According to B2GP-PLYP-D3(BJ)//ωB97X-D3(BJ), the gas-phase dissociative electron attachment e⁻ + ZrEt → Zr⁻ + C2H5 (remark: not checked against measurements; a ground state's spin is unsure; an atom's spin-orbit lowering may be too small) has a 0 K thermochemical limit for the reaction of 2.11 eV.